First-principles data

When TlNbSe2 (space group P-6m2) is calculated with r²SCAN, the intermediate principal plasma energy normalized to the largest is 0.84, the fraction of incident solar radiation absorbed by a flat surface is 59 %, the light transmittance τv of a layer of thickness 200 nm under daylight illumination is 0.00 %, the plasmonic figure of merit −ε′/ε″ at 555 nm is 0.00, the spectral reflectance at 555 nm is 42 % and the reflectivity difference ΔR between polarisations at λ = 555 nm is 13 points.

When Sc4Co4Ge7 (space group I4/mmm) is calculated with r²SCAN, the intermediate principal plasma energy normalized to the largest is 0.62, the fraction of incident solar radiation absorbed by a flat surface is 47 %, the light transmittance τv of a layer of thickness 10 nm under daylight illumination is 28 %, the plasmonic figure of merit −ε′/ε″ at 633 nm is 0.00, the spectral reflectance at 633 nm is 46 % and the reflectivity difference ΔR between polarisations at λ = 633 nm is 4 points.

When Ti3AlO (space group Cmcm) is calculated with r²SCAN, the intermediate principal plasma energy normalized to the largest is 0.65, the fraction of incident solar radiation absorbed by a flat surface is 45 %, the light transmittance τv of a layer of thickness 200 nm under daylight illumination is 0.00 %, the plasmonic figure of merit −ε′/ε″ at 555 nm is 0.00, the spectral reflectance at 555 nm is 53 % and the reflectivity difference ΔR between polarisations at λ = 555 nm is 6 points.

When MoNi₈ (space group I4/mmm, no. 139) is calculated with r²SCAN+rVV10, the intermediate principal plasma energy normalized to the largest is 0.89, the fraction of incident solar radiation absorbed by a flat surface is 29 %, the light transmittance τv of a layer of thickness 10 nm under daylight illumination is 12 %, the plasmonic figure of merit −ε′/ε″ at 633 nm is 0.45, the spectral reflectance at 633 nm is 72 % and the reflectivity difference ΔR between polarisations at λ = 633 nm is 2 points.